According to DFT-HSE06, near-interfacial V_O defect with one H atom added, a-ZrO2 on a-Al2O3 (1.9 Å deep in a-Al2O3, measured from interface 1) (remark: one site in one model; shallow levels aren't counted; the passivant doesn't stay bonded at the defect; includes a wider rearrangement of the stack) has a stable charge with the Fermi level at the VBM of amorphous ZrO2 of 3 e and a stable charge with the Fermi level at the CBM of amorphous ZrO2 of 1 e.